Crystal	Symmetry	System	Method	Remark	E_vac − E_F [eV]
Ba2FN	No. 166	(10-10) slab, 5.7 Å thick layer	LDA	-	0.88
Al3MgRu2	No. 123	(101) slab, 11.7 Å thick layer	HISS	-	3.76
AuNb8	No. 139	(101) slab, 9.5 Å thick layer	MS1	-	3.55
GePt4Y	-	(001) surface slab, thickness ≈ 14 Å, indices referred to the ordered cell, Sc substituted for the outermost Y	HISS	-	4.39
Mo8NbW2	No. 12	(100) slab, 11.2 Å thick layer	vdW-DF2	-	4.45
FeRh4Si2	R-3m	(10-11) surface, 10.4 Å film	vdW-DF-C09	-	4.43
GeSiZr4	No. 124	(101) slab, 6.2 Å thick layer	HSE06	-	3.24
BaLaBi	I4/mmm	(100) surface, 7.4 Å film	r²SCAN+D4+SOC	-	2.54
CaSr2	No. 139	(110) slab, 14.5 Å thick layer	r²SCAN+D4	-	2.58
PtPdTe3S	-	sheet	r²SCAN	doubtful	4.32
Al2Mo2Ti	-	(100) surface slab, thickness ≈ 10 Å, indices referred to the ordered cell, Co substituted for the outermost Al	PBEsol	-	4.33
GaZr2	No. 194	(10-10) slab, 16.7 Å thick layer	r²SCAN-L	-	3.63
C4Hf5N	No. 71	(010) slab, 4.6 Å thick layer	r²SCAN+SOC	-	2.73
In2Rh2Sn	No. 164	(10-10) slab, 3.8 Å thick layer	HISS+SOC	-	4.25
InMg2Ru	No. 194	(0001) slab, 16.7 Å thick layer	PBEsol	-	3.31
CoRu2Sc3	-	(110) surface slab, approximately 9 Å thick, {110} in cubic notation, with rhodium replacing the outermost cobalt	PBEsol	-	4.14
ScZrZn2	-	(010) film, about 14 Å thick ({110} on the underlying cubic axes), with Li for the outermost Sc	PBEsol	-	3.99
CaPtPdGa2	P4/nmm	(100) surface, 8.2 Å film	LDA	-	4.03
Nb8Co	I4/mmm	(100) surface, 14.4 Å film	PBEsol	-	3.82
CN4Ti5	No. 139	(110) slab, 8.4 Å thick layer	r²SCAN	-	2.94
In2SnSrZn	No. 107	(100) slab, 4.7 Å thick layer	PBEsol	-	3.99
Ni2Sc2Zn	-	(010) surface slab, ~8 Å thick, indexed on the ordered crystal's axes	optPBE-vdW	-	4.15
Ga2MgY2	No. 127	(100) slab, 7.3 Å thick layer	HISS+SOC	-	3.29
Y2ScZr3N6	C2/m	(010) surface, 9.8 Å film	LDA	-	2.85